Compound & Case & Functional & Result \\
\hline
the gas-phase oxidative addition RhCl3 + HF → RhHCl3F & - & ωB97X-D3(BJ) & F–H bond length (reacting bond, second reactant) 0.93 Å; Mayer bond order of the second reactant's reacting fluorine–hydrogen bond 0.97; net atomic charge of F in the second reactant from Hirshfeld analysis -0.22 e \\
the transition state of the gas-phase oxidative addition Rh(CH2CHCH2)(CO) + HF → RhH(CH2CHCH2)F(CO) & singlet path & ωB97X-D3(BJ) & breaking F–H bond length 1.44 Å; MBO of the breaking F–H bond 0.28; incipient Rh–F bond distance 2.08 Å; Mayer bond order of the forming Rh-F bond 0.40; incipient Rh–H bond distance 1.54 Å; Mayer bond order of the forming Rh-H bond 0.70 \\
the gas-phase abstraction Si(CH3)3(N(CH3)2) + F → Si(CH3)3(N(CH2)(CH3)) + HF & - & ωB97X-D3(BJ) & F-H distance (new bond, second product) 0.93 Å; F–H Mayer bond order in the second product (new bond) 0.97; q(F) (Hirshfeld, second product) -0.22 e \\